Within LDA, (Al,Ti):ZrO2, tetragonal P42/nmc, 12.5% Al plus 6.25% Ti cation-site substitution with compensating vacancies on 3.12% of O sites (stress-free, one quasi-random Zr26Al4Ti2O62 cell) (remark: the same calculation in r2SCAN+rVV10 missed its lab check) is found to have a direction-averaged clamped-strain static permittivity of 33.4, a lowest principal clamped static permittivity ε^S of 22.5, a median principal value of the static relative permittivity tensor, constant strain of 37.2 and a largest principal static relative permittivity ε^S of 40.5.

ZrO2 in the tetragonal P42/nmc structure with Ba replacing 3.12% of the cations, charge-balanced by vacancies on 1.56% of the O sites (clamped to the polar phase's (001) plane at -2% biaxial strain, in its own lowest orientation, one quasi-random Zr31BaO63 cell) was studied in r²SCAN+rVV10 (remark: this method missed its lab check), where its direction-averaged clamped-strain static permittivity equals 49.1, its out-of-plane static permittivity at constant strain, with the four-fold axis perpendicular to the film equals 20.9, its lowest principal clamped static permittivity ε^S equals 20.8, its median principal value of the static relative permittivity tensor, constant strain equals 56.5 and its largest principal static relative permittivity ε^S equals 70.1.

polar orthorhombic (Pca21) ZrO2 with Y on 6.25% of the cation sites and Nb on 6.25% of the cation sites ((001) film at +2% biaxial strain, one quasi-random Zr28Y2Nb2O64 cell) was studied in GGA-PBEsol (remark: not checked against measurements), where its direction-averaged clamped-strain static permittivity equals 30.3, its κ along the surface normal of the film (static, fixed strain) equals 31.3, its direction-averaged optical permittivity equals 5.54, its static dielectric constant along the long a axis at fixed strain equals 24.3, its static relative permittivity ε_r along the b axis at constant strain equals 35.4 and its clamped static relative permittivity along the polar axis c equals 31.3.

Ruddlesden-Popper Sr4Ti3O10 ((001) film clamped to the lattice of SrMoO3, space group Aea2, the ideal Ruddlesden-Popper cell's axes a ≤ b, single domain at 0 K and fixed strain) was studied in LDA (remark: the same calculation in r2SCAN+rVV10 missed its lab check; the cell is polar, so this may be a frozen ferroelectric's response), where its avg. static dielectric constant κ equals 93.4, its out-of-plane static dielectric constant equals 29.1, its static relative permittivity along the a axis equals 126, its static dielectric tensor component ε_bb equals 126 and its static relative permittivity along the c axis equals 29.1.

polar orthorhombic ZrO2 with Si substituting for 6.25% of the cations ((001) film at -3% biaxial strain, one quasi-random Zr30Si2O64 cell) was studied in LDA (remark: not checked against measurements), where its direction-averaged clamped-strain static permittivity equals 23.0, its κ along the surface normal of the film (static, fixed strain) equals 26.4, its direction-averaged optical permittivity equals 5.43, its static dielectric constant along the long a axis at fixed strain equals 19.6, its static relative permittivity ε_r along the b axis at constant strain equals 22.9 and its clamped static relative permittivity along the polar axis c equals 26.4.

tetragonal P42/nmc HfO2 with Sc and Nb substituting 3.12% and 3.12% of the cations, respectively (stress-free, one quasi-random Hf30ScNbO64 cell) was studied in HSE06 (remark: the same calculation in r2SCAN+rVV10 missed its lab check; the tetragonal cell is distorted, and is tetragonal only on average; functionals disagree widely), where its direction-averaged clamped-strain static permittivity equals 28.2, its lowest principal clamped static permittivity ε^S equals 17.3, its median principal value of the static relative permittivity tensor, constant strain equals 24.1 and its largest principal static relative permittivity ε^S equals 43.1.

rutile-structured TiO2 with 1 magnesium substituted for titanium and 1 missing oxygen atom per 8 formula units (lowest arrangement found, (110) film clamped to the lattice of SnO2, space group P1, the ideal rutile cell's axes a ≤ b, single domain at 0 K and fixed strain) was studied in GGA-PBEsol (remark: the same calculation in r2SCAN+rVV10 missed its lab check; for one orientation of the dopants; the cell is polar, so this may be a frozen ferroelectric's response; undoped rutile TiO2 comes out much too soft), where its avg. static dielectric constant κ equals 37.9, its out-of-plane static dielectric constant equals 33.1, its static relative permittivity along the a axis equals 39.6, its static dielectric tensor component ε_bb equals 46.5 and its static relative permittivity along the c axis equals 27.7.

Within GGA-PBEsol, polar orthorhombic ZrO2 with Ce substituting for 6.25% of the cations ((001) film at -2% biaxial strain, one quasi-random Zr30Ce2O64 cell) (remark: not checked against measurements) is found to have a direction-averaged clamped-strain static permittivity of 26.1, a κ along the surface normal of the film (static, fixed strain) of 28.9, a direction-averaged optical permittivity of 5.68, a static dielectric constant along the long a axis at fixed strain of 22.2, a static relative permittivity ε_r along the b axis at constant strain of 27.2 and a clamped static relative permittivity along the polar axis c of 28.9.

Within GGA-PBEsol, monoclinic P21/c ZrO2 doped with 3.12% Ce on the cation sites (stress-free, one quasi-random Zr31CeO64 cell) is found to have a direction-averaged clamped-strain static permittivity of 21.1, a lowest principal clamped static permittivity ε^S of 17.4, a median principal value of the static relative permittivity tensor, constant strain of 21.9 and a largest principal static relative permittivity ε^S of 23.9.

the noncentrosymmetric orthorhombic Pca2₁ polymorph of HfO2 ((011) film at -1% biaxial strain) was studied in LDA (remark: not checked against measurements), where its direction-averaged clamped-strain static permittivity equals 20.5, its κ along the surface normal of the film (static, fixed strain) equals 21.9, its direction-averaged optical permittivity equals 5.16, its static dielectric constant along the long a axis at fixed strain equals 18.3, its static relative permittivity ε_r along the b axis at constant strain equals 23.0 and its clamped static relative permittivity along the polar axis c equals 20.3.

Within GGA-PBEsol, perovskite CaTiO3 with 2 Y for Ca and 2 Al for Ti in 8 formula units (one quasi-random cell, stress-free, space group P1, pseudocubic axes a ≤ b ≤ c, single domain at 0 K and fixed strain) (remark: the same calculation in r2SCAN+rVV10 missed its lab check; the perovskite cell's tilts and polarity may come from its cation order; the cell is polar, so this may be a frozen ferroelectric's response; r2SCAN+rVV10 overestimates undoped CaTiO3's permittivity) is found to have an avg. static dielectric constant κ of 71.2, a static relative permittivity along the a axis of 79.8, a static dielectric tensor component ε_bb of 68.8 and a static relative permittivity along the c axis of 65.1.

Pca2₁ HfO2 with In on 3.12% and Nb on 3.12% of the cation sites (stress-free, one quasi-random Hf30InNbO64 cell) was studied in GGA-PBEsol, where its direction-averaged clamped-strain static permittivity equals 22.8, its static dielectric constant along the long a axis at fixed strain equals 20.4, its static relative permittivity ε_r along the b axis at constant strain equals 25.2 and its clamped static relative permittivity along the polar axis c equals 22.8.

Within GGA-PBEsol, P21/c HfO2 with 3.12% of the cations replaced by Sr, charge-balanced by O vacancies at 1.56% site concentration (clamped to the polar phase's (001) plane at +1% biaxial strain, in its own lowest orientation, one quasi-random Hf31SrO63 cell) (remark: not checked against measurements) is found to have a direction-averaged clamped-strain static permittivity of 19.0, an ε_⊥ at constant strain (long axis ∥ film normal, twofold axis in the film plane) of 16.0, a direction-averaged optical permittivity of 4.92, a lowest principal clamped static permittivity ε^S of 15.7, a median principal value of the static relative permittivity tensor, constant strain of 20.6 and a largest principal static relative permittivity ε^S of 20.9.

polar Pca2₁ HfO2 containing Zn on 9.38% of cation sites together with compensating O-site vacancies on 4.69% of O sites (stress-free, one quasi-random Hf29Zn3O61 cell) was studied in r²SCAN+rVV10, where its direction-averaged clamped-strain static permittivity equals 21.9, its static dielectric constant along the long a axis at fixed strain equals 19.1, its static relative permittivity ε_r along the b axis at constant strain equals 22.8 and its clamped static relative permittivity along the polar axis c equals 23.7.

P21/c Hf0.5Zr0.5O2 with 6.25% of the cations replaced by Cr, charge-balanced by O vacancies at 1.56% site concentration (stress-free, one quasi-random Hf15Zr15Cr2O63 cell) was studied in r²SCAN+rVV10, where its direction-averaged clamped-strain static permittivity equals 18.2, its lowest principal clamped static permittivity ε^S equals 15.3, its median principal value of the static relative permittivity tensor, constant strain equals 18.8 and its largest principal static relative permittivity ε^S equals 20.4.

Within GGA-PBEsol, P21/c HfO2 with 6.25% of the cations replaced by Eu, charge-balanced by O vacancies at 1.56% site concentration (stress-free, one quasi-random Hf30Eu2O63 cell) is found to have a direction-averaged clamped-strain static permittivity of 18.1, a lowest principal clamped static permittivity ε^S of 15.3, a median principal value of the static relative permittivity tensor, constant strain of 18.6 and a largest principal static relative permittivity ε^S of 20.5.